Nb2LiO5 (1 1 0) (Cmcm, #63) by r2SCAN -> surface energy 0.8 J/m²
LiAsF6·H2O (Imma), (301) surface by r²SCAN+rVV10 -> surface energy 0.4 J/m²
double perovskite NbTmBa2O6 (1 0 0) by r2SCAN -> surface energy 1.1 J/m²
Zn4CdO5 (1 0 1) (I-4m2, #119) by r2SCAN (remark: may be polar) -> surface energy 1.2 J/m²
gamma-sulfur trioxide trimer (2 3 0) by r²SCAN+rVV10 -> surface energy 0.1 J/m²
Ga2Ag2Te3Se (0 0 1) (C2, #5) by r²SCAN+rVV10 -> surface energy 0.5 J/m²
CuYCaAs2 (10-14) (P63mc, #186) by r2SCAN -> surface energy 1.1 J/m²
La2CuInS5 (Pnma), (203) surface by r2SCAN -> surface energy 0.8 J/m²
Sc7Ni2Te2 (Imm2), (010) surface by r2SCAN -> surface energy 0.9 J/m²
TiVInC (P-3m1), (10-10) surface by r2SCAN -> surface energy 1.8 J/m²
Mn2Co2MgO8 (1 1 0) (Imm2, #44) by r2SCAN -> surface energy 1.0 J/m²
SrGa2O4 (P63), (0001) surface by r2SCAN -> surface energy 1.1 J/m²